{"compound": "YCuBC", "space_group": "P4/nmm", "method": "HISS", "density of states within about 0.2 eV of the Fermi level [states/eV per atom]": 0.184}
{"compound": "MoCoNi2Si5", "space_group": "Imm2", "method": "DFT-PBEsol", "density of states within about 0.2 eV of the Fermi level [states/eV per atom]": 0.546}
{"compound": "ZrPdIn2", "space_group": "P4/mmm", "method": "hybrid DFT (HSE06)", "density of states within about 0.2 eV of the Fermi level [states/eV per atom]": 0.330, "mean Fermi velocity [10⁵ m/s]": 7.478}
{"compound": "Sc3GeTe2 (001)", "space_group": "Fddd", "system": "18.0 Å film", "method": "hybrid DFT (HSE06)", "density of states within about 0.2 eV of the Fermi level [states/eV per atom]": 0.355}
{"compound": "GdPd2In", "space_group": "Fm-3m", "system": "(110) surface, 9.5 Å film", "method": "DFT (r2SCAN)", "density of states within about 0.2 eV of the Fermi level [states/eV per atom]": 0.524, "spin polarisation near the Fermi level [%]": 4.04, "largest spin moment on one atom [μB]": 6.848}
{"compound": "WRh3 (001)", "space_group": "Pmmn", "system": "9.5 Å film", "method": "DFT-PBEsol", "density of states within about 0.2 eV of the Fermi level [states/eV per atom]": 1.097}
{"compound": "CaLa2Zn", "space_group": "P4mm", "method": "DFT-PBEsol", "density of states within about 0.2 eV of the Fermi level [states/eV per atom]": 1.155, "mean Fermi velocity [10⁵ m/s]": 2.911, "shear modulus (Hill average) [GPa]": 20.38, "Young's modulus (Hill average) [GPa]": 49.46, "elastic constant C11 [GPa]": 59.43, "elastic constant C12 [GPa]": 12.17}
{"compound": "AuAsTe", "space_group": "C2/m", "system": "(001) surface, 11.8 Å film", "method": "optB86b-vdW", "remark": "doubtful", "density of states within about 0.2 eV of the Fermi level [states/eV per atom]": 0.361}
{"compound": "CaZn", "space_group": "R-3m", "method": "DFT (LDA)", "density of states within about 0.2 eV of the Fermi level [states/eV per atom]": 0.790, "mean Fermi velocity [10⁵ m/s]": 4.638}
{"compound": "ScZr4N5", "system": "slab cut parallel to the (110) plane, about 10 Å thick ({210} on the underlying cubic axes)", "method": "DFT (r2SCAN)", "density of states within about 0.2 eV of the Fermi level [states/eV per atom]": 0.335}
{"compound": "BaPd2P4 (100)", "space_group": "I4/mmm", "system": "10.2 Å film", "method": "DFT (r2SCAN)", "density of states within about 0.2 eV of the Fermi level [states/eV per atom]": 0.196}
{"compound": "PdTeSe (010)", "space_group": "P2_1/m", "system": "5.9 Å film", "method": "HSE12s", "density of states within about 0.2 eV of the Fermi level [states/eV per atom]": 0.346}
{"compound": "La3Fe2B2N3 (100)", "space_group": "I4/mmm", "system": "7.3 Å film", "method": "DFT-PBEsol", "density of states within about 0.2 eV of the Fermi level [states/eV per atom]": 0.491, "spin polarisation near the Fermi level [%]": -31.97, "largest spin moment on one atom [μB]": 2.119}
{"compound": "PdIn2 (100)", "space_group": "I4/mcm", "system": "13.1 Å film", "method": "r²SCAN+D3(BJ)", "density of states within about 0.2 eV of the Fermi level [states/eV per atom]": 0.404}
{"compound": "NbW (111)", "space_group": "Fd-3m", "system": "11.1 Å film", "method": "HISS", "density of states within about 0.2 eV of the Fermi level [states/eV per atom]": 0.759}
{"compound": "CaMn2NP", "space_group": "Cmcm", "system": "(100) surface, 7.1 Å film", "method": "hybrid DFT (HSE06)", "density of states within about 0.2 eV of the Fermi level [states/eV per atom]": 0.168, "largest spin moment on one atom [μB]": 3.469}
{"compound": "La8AgCu2", "space_group": "C2/m", "system": "(010) surface, 7.7 Å film", "method": "HISS", "density of states within about 0.2 eV of the Fermi level [states/eV per atom]": 0.994}
{"compound": "YTi2Ir2 (100)", "space_group": "I4/mmm", "system": "6.3 Å film", "method": "MVS", "density of states within about 0.2 eV of the Fermi level [states/eV per atom]": 1.057}
{"compound": "YRuCo2Ga4", "space_group": "R-3m", "system": "(10-10) surface, 4.7 Å film", "method": "DFT (LDA)", "density of states within about 0.2 eV of the Fermi level [states/eV per atom]": 0.847, "spin polarisation near the Fermi level [%]": -5.66, "largest spin moment on one atom [μB]": 0.866}
{"compound": "In2AlAs3", "space_group": "P-3m1", "system": "(10-10) surface, 6.8 Å film", "method": "DFT-PBEsol", "density of states within about 0.2 eV of the Fermi level [states/eV per atom]": 0.220}
{"compound": "TaWMo4Al2 (11-20)", "space_group": "R-3m", "system": "6.6 Å film", "method": "DFT-PBEsol", "density of states within about 0.2 eV of the Fermi level [states/eV per atom]": 1.014}
{"compound": "YZrHCl", "space_group": "R3m", "system": "(11-20) surface, 5.3 Å film", "method": "optB88-vdW", "density of states within about 0.2 eV of the Fermi level [states/eV per atom]": 1.013}
{"compound": "Ca4SnP", "space_group": "P4/mmm", "method": "DFT-PBEsol", "density of states within about 0.2 eV of the Fermi level [states/eV per atom]": 0.437, "shear modulus (Hill average) [GPa]": 22.39, "Young's modulus (Hill average) [GPa]": 56.48, "elastic constant C11 [GPa]": 68.48, "elastic constant C12 [GPa]": 32.90, "elastic constant C13 [GPa]": 16.72}
{"compound": "IrAg2CuAl4 (11-20)", "space_group": "P3m1", "system": "8.4 Å film", "method": "DFT-PBEsol", "remark": "doubtful: the cells may differ in a second way, such as a distortion that only some of them made, so their differences needn't come from the stated change", "density of states within about 0.2 eV of the Fermi level [states/eV per atom]": 0.337}